Computed values

With DFT-HSE06, we obtain for a silicon monovacancy near the interface of Si3N4 with the (001) face of silicon (1.1 Å into Si from interface 2, site bonded to 2 N and 2 Si) (remark: one site in one model; shallow levels aren't counted; includes a wider rearrangement of the stack) a q(E_F = E_VBM), Si of 2 e and a stable defect charge at the n-type limit of the Si gap (E_F = E_CBM) of -2 e.